DFT results

[r²SCAN] BaIr2B2 (Fddd): shortest Ir–B distance = 2.16 angstrom, shortest Ba–Ir distance = 3.12 angstrom
[r2SCAN+rVV10] La4Au3Sb8 (P-4m2): shortest Au–Sb distance = 2.70 angstrom, smallest antimony–antimony separation d_min = 3.15 angstrom, shortest La–Sb distance = 3.28 angstrom
[r²SCAN] Sr3Ni3Cu (Cmcm): smallest nickel–nickel separation d_min = 2.45 angstrom, shortest Ni–Cu distance = 2.51 angstrom, shortest Sr–Ni distance = 2.89 angstrom
[r²SCAN] Ag3RhF6 (P2_1/c): shortest Rh–F distance = 1.99 angstrom, shortest Ag–F distance = 2.39 angstrom
[r²SCAN] Mg2In8Sn (C2/m): smallest indium–indium separation d_min = 2.96 angstrom, shortest Mg–In distance = 3.01 angstrom, shortest In–Sn distance = 3.05 angstrom
[r²SCAN] YSc2As3 (Immm): shortest Sc–As distance = 2.74 angstrom, shortest Y–As distance = 2.81 angstrom
[r²SCAN] CaAl3 (R-3m): smallest aluminum–aluminum separation d_min = 2.70 angstrom, shortest Ca–Al distance = 3.24 angstrom
[r²SCAN] SrLaCuAlO5 (Pbcm): shortest Al–O distance = 1.74 angstrom, shortest Cu–O distance = 1.92 angstrom, shortest La–O distance = 2.30 angstrom, shortest Sr–O distance = 2.59 angstrom
[r²SCAN] SrGaSbO (P6_3mc): shortest Ga–O distance = 1.86 angstrom, shortest Sr–O distance = 2.51 angstrom, shortest Ga–Sb distance = 2.65 angstrom
[r2SCAN+rVV10] Rb4YbI6 (R-3c): shortest Yb–I distance = 3.12 angstrom, shortest Rb–I distance = 3.59 angstrom
[r2SCAN+rVV10] KTl2BiCl6 (R3): shortest Bi–Cl distance = 2.70 angstrom, shortest K–Cl distance = 2.99 angstrom, shortest Tl–Cl distance = 3.17 angstrom
[r2SCAN+rVV10] Na3Sr2EuBiP2 (Amm2): shortest Na–P distance = 2.92 angstrom, shortest Na–Bi distance = 3.05 angstrom, shortest Eu–P distance = 3.24 angstrom, shortest Sr–P distance = 3.27 angstrom
[r2SCAN+U+rVV10] Fr2FeCl6 (Fm-3m): shortest Fe–Cl distance = 2.35 angstrom, shortest Fr–Cl distance = 3.62 angstrom
[r2SCAN+U+rVV10] CaMn2I6 (P-31m): shortest Mn–I distance = 2.94 angstrom, shortest Ca–I distance = 3.10 angstrom
[r²SCAN] calcium ruthenium trioxide (CaRuO3) (I4/mcm): shortest Ru–O distance = 1.97 angstrom, shortest Ca–O distance = 2.41 angstrom
[r2SCAN+U] Mn2O(PO4) (Pnma): shortest P–O distance = 1.50 angstrom, shortest Mn–O distance = 1.93 angstrom